Computed values

| crystal | symmetry | method | remark | mixing enthalpy with respect to P-3m1 AuCuSn<sub>2</sub> and P-3m1 AuCuIn<sub>2</sub> [meV atom⁻¹] |
|---|---|---|---|---|
| AuCuInSn | P3m1 | MACE-MPA-0 (machine-learned potential) | doubtful: the cell and its end members may not have kept one structure | 1.911 |